a free-standing (001) film of 6 cation layers cut from monoclinic (P21/c) ZrO2 (with 3 H2O taken up on each face per 27 Å² cell) was studied in LDA on r²SCAN+rVV10 geometries (remark: not checked against measurements), where its formation energy relative to monoclinic P21/c bulk and gas-phase H2O at 0 K equals -296.9 meV per cation.
Within r²SCAN-D4//ωB97X-D3(BJ), the gas-phase ion-pair formation e⁻ + ZrCp(OH) → Zr(OH)⁺ + Cp⁻ + e⁻ (remark: not checked against measurements) is found to have a thermochemical threshold Eth(0 K) of 8.94 eV.
Within r²SCAN + T-matrix and Boltzmann transport, a silver dopant on a carbon site (AgC) in 4H-carborundum (P63mc, No. 186) (4H polytype, C(h) site, q = +3, no phonon-carrier scattering, defect concentration 1×10²⁰ cm⁻³, directionally averaged) (remark: this method missed its lab check on dopants that give free carriers; the defect's scattering is probably a little low) is found to have a κ_lat at room temperature with the defect modeled as a pure force-constant perturbation of 181 W m⁻¹ K⁻¹.
elemental rhodium (Rh) (Fm-3m, No. 225) (biaxial tension, εxx = εyy, σzz = 0, z ⊥ (110)) was studied in r2SCAN (remark: not checked against measurements; run without spin, though a magnetic state lies lower at the highest stress; approximate; only a few wavevectors were tested), where its soft-phonon-limited theoretical strength (true stress) equals 31.5 GPa and its equibiaxial engineering strain at the onset of instability equals 8.3 %.
Within r2SCAN, a Ga atom (bonded to 4 O; to 5 O without the defect; 2.27 Å from the defect) at an O vacancy (charge 0; the missing O was bonded to 1 In and 3 Ga; nearest metals In at 1.8 Å, Ga at 1.9 Å, Ga at 2.3 Å, Ga at 2.3 Å and Ga at 3.2 Å) in amorphous InGaO_x (In/Ga = 1/2) (remark: not checked against measurements; a learned potential made the glass; with the core hole its sign may differ) is found to have a ΔEB(Ga 1s, initial state) with respect to the pristine-film Ga average of 0.57 eV and a Ga 1s BE shift (initial state only, same atom, defective minus pristine) of 0.21 eV.
Within r²SCAN+rVV10//rev-vdW-DF2, WI2 (Cmce) (remark: not checked against measurements) is found to have a Gibbs formation energy at 200 °C under 1 bar I2, from solid W, harmonic phonons of -0.212 eV/atom, a Gibbs formation energy at 300 °C under 1 bar I2, from solid W, harmonic phonons of -0.158 eV/atom and a Gibbs formation energy at 400 °C under 1 bar I2, from solid W, harmonic phonons of -0.105 eV/atom.
Within PBE0-D3(BJ), the gas-phase reaction SnI4 + H2S → SnI3(SH) + HI (remark: not checked against measurements) is found to have a reaction enthalpy ΔHr at T = 298 K of 46.7 kJ/mol and a ΔrS(298 K, 1 bar) of 23 J/(mol K).
the reaction cyclo[CH2CH2CH2CH2CH2]* → cyclo[CH2CH2CH2CH2CH]* + H* on Ir(111) was studied in rev-vdW-DF2, where its carbon-hydrogen distance in the activated complex (bond being broken) equals 1.57 Å, its imaginary frequency of the transition state (magnitude, rigid slab) equals 804 cm-1, its net adsorbate charge at the transition state from Bader analysis equals 0.10 e and its zero-point vibrational energy correction to the forward reaction barrier equals -0.09 eV.
An In atom (neighbours O at 2.05, 2.09 and 2.14 Å; nearest metal Zn at 3.14 Å; 1.86 Å from the defect) with the most spin in its sphere at an O vacancy holding one H (charge 0; as H on metal; the missing O was bonded to 1 In and 2 Ga; nearest metals In at 1.9 Å, Zn at 2.0 Å, In at 2.4 Å, In at 2.5 Å and Ga at 3.4 Å) in amorphous In-Ga-Zn oxide (In:Ga:Zn = 4:1:1) was studied in LAK on r²SCAN geometries (remark: not checked against measurements; a learned potential made the glass; the structure isn't a minimum in HSE06; the isotropic part lacks core polarization; this form is never the stable one in HSE06), where its isotropic hyperfine parameter a for In-115 equals 3576 MHz, its ¹¹⁵In hyperfine interaction along the principal axis of weakest coupling equals 3473 MHz, its intermediate-magnitude principal value of the ¹¹⁵In hyperfine tensor equals 3480 MHz and its strongest principal hyperfine coupling to the indium-115 nucleus equals 3775 MHz.
Within HSE06-D3(BJ)//r²SCAN+rVV10, the reaction Mo(CO)6 → Mo(CO)5* + CO at a full inhibitor layer of butylamine (bound by BuNH2 + OH* → C4H10N* + H2O; 3.6 per nm²) on OH-terminated amorphous Al2O3 (7.2 OH nm⁻²) (surface cell area 1.11 nm²) (remark: not checked against measurements; an unconfirmed saddle; one patch of a glass that a learned potential made; the slab has a lower form) is found to have an energy of the transition state with respect to the separated reactants of 0.84 eV and an ETS − EIS, with the adsorbed state as initial state (IS) of 1.33 eV.
Within a collision-limit estimate on ωB97M-V//PBE0-D3(BJ), the gas-phase reaction Rh(EtCp)(C2H4)2 → Rh(EtCp)(C2H4) + C2H4 (remark: not checked against measurements) is found to have a log10 of an upper bound on the high-pressure rate constant in s⁻¹ at 200 °C of 1.5, a log10 of an upper bound on the high-pressure rate constant in s⁻¹ at 300 °C of 4.5 and a log10 of an upper bound on the high-pressure rate constant in s⁻¹ at 400 °C of 6.6.
Within r²SCAN+rVV10 with PBEsol's Born charges and ε∞, rock-salt MgO with 2 Be for Mg in 16 formula units (one quasi-random cell, (001) film clamped to the lattice of TiN, space group P1, pseudocubic axes a ≤ b, single domain at 0 K and fixed strain) (remark: this method missed its lab check; r2SCAN+rVV10 misses the rise in permittivity seen in real (Be,Mg)O films) is found to have a mean zero-frequency dielectric permittivity ε(0) of 10.1, an out-of-plane static dielectric constant of 8.64, an εs along a of 10.5, a static permittivity in the b direction of 11.3 and an εc(0) of 8.65.
Within HSE06 on r²SCAN geometries, an O atom (bonded to 3 Ga at 1.85 to 1.92 Å) in amorphous mixed oxide of indium, gallium and zinc in the atomic proportions 1:3:2 (pristine structure from quench run 1) (remark: such values missed their lab check; a learned potential made the glass) is found to have a ¹⁷O quadrupole coupling C_Q (eQV_zz/h) of 5.64 MHz.
H2O + SiH(GeH3)3 → SiH(OH)(GeH3)2 + GeH4 (in water) (1 mol dm⁻³ in pure water, undissociated forms, no explicit solvent) was studied in ωB97M-V/SMD//B3LYP-D4 (remark: checked against only a few measurements), where its reaction free energy at 25 °C equals -49.6 kJ/mol and its reaction electronic energy equals -30.7 kJ/mol.
Within harmonic transition-state theory on rev-vdW-DF2, the reaction RhCl(PF3)2* → RhCl(PF3)* + PF3* on Si-terminated MnP-type RhSi(011) (axes b < a < c) (remark: this method missed its lab check on barriers; it probably has a faster way to split) is found to have a log10(kf/s⁻¹) at 200 °C of 3.8, a log10(kf/s⁻¹) at 300 °C of 5.3, a log10(kf/s⁻¹) at 400 °C of 6.3, a log10 of the reverse rate constant in s⁻¹ at 300 °C, per site at unit coverages of 6.5 and a log10 of the reactive sticking probability at 300 °C of 0.0.
the aqueous equilibrium [CoF2(H2O)4]⁺ + F⁻ ⇌ [CoF3(H2O)3] + H2O was studied in ωB97M-V/SMD//B3LYP-D4 with 12 explicit outer waters (remark: this method missed its lab check; the method's mean absolute error on like measurements is 1.8 log units), where its log K for binding at 25 °C equals 2.3 and its standard molar Gibbs energy of reaction at 25 °C equals -13.0 kJ/mol.
Within PBE0-D3(BJ)//ωB97X-D3(BJ), the gas-phase dissociative ionization e⁻ + MoCl3(NEtMe) → MoCl3⁺ + NEtMe + 2 e⁻ (remark: not checked against measurements) is found to have a thermochemical threshold Eth(0 K) of 11.81 eV.
the surface reaction CHCC_ads → CH_ads + C2_ads at the Al/Co-terminated (110) surface of CoAl was studied in RPBE//rev-vdW-DF2 (remark: the barrier may be too low, as DFT didn't follow the whole path), where its barrier height from the adsorbed reactant to the transition state equals 0.68 eV.
Co on Hf's site in monoclinic HfO2 (P21/c) (net spin 4 μB at charge -1 and 3 μB at charge -2) was studied in HISS (remark: the host also self-traps holes; such barriers missed their lab check, and real ones can be far lower), where its hole capture barrier from Marcus theory (initial charge state -2) equals 0.42 eV.
Al_Au-V_Au pair in AuAl (P21/m, No. 11) (angle between the a and c axes of 92°) was studied in PBEsol (remark: the same calculation in r2SCAN missed its lab check on diffusion in compounds), where its effective defect formation energy in the stoichiometric compound at 300 °C equals 1.72 eV.
Si–Si bond scission by HF2⁻ in water for the silicon model cluster Si(SiH3)2(OH)–SiH3 (explicit solvation by 3 further H2O, 1 mol dm⁻³ etchant, by an associative mechanism) was studied in ωB97M-V/SMD//B3LYP-D4 (remark: this method missed its lab check; no saddle was found, so a constrained structure stands in for it), where its ΔEel(TS2, Si–Si cleavage) vs. separated reactants equals 14.6 kJ/mol.
H2O2 on the bare NiAl(110) surface (molecular adsorption, coverage 1.08 nm⁻²) was studied in r²SCAN+rVV10 (remark: at best metastable, as a reacted form is lower in r2SCAN+rVV10), where its Bader net charge on the adsorbed molecule or its fragments equals -0.19 e and its work function change upon adsorption equals -0.07 eV.
Within rev-vdW-DF2//r²SCAN+rVV10, the reaction Al* + 3 F* → Al vacancy + AlF3(g) at a top Al atom (originally bonded to 5 F) on α-AlF3(11-20) surface (1.39 nm² supercell) (remark: not checked against measurements) is found to have a desorption energy of the etching product of 3.52 eV.
Within transition-state theory on optB88-vdW//r²SCAN+rVV10, the reaction SiH2(NEt2)2 → SiH2(NEt2)2* (between the inhibitors; SiH2(NEt2)2 = bis(diethylamino)silane) at a full inhibitor layer of (dimethylamino)trimethylsilane (bound by SiMe3(NMe2) → SiC5H14N* + ½ H2; 1.9 per nm²) on clean (0001) surface of ruthenium (10 Pa gas pressure, 1.57 nm² cell) (remark: not checked against measurements; from a constrained structure, not a true saddle; the inhibitors move aside, over an unknown barrier; the top may be a constrained point on the way into the layer; with estimated vibrations) is found to have a log10 of the first-order rate constant for reaction of the adsorbed species, in s⁻¹, at 250 °C of 7.8.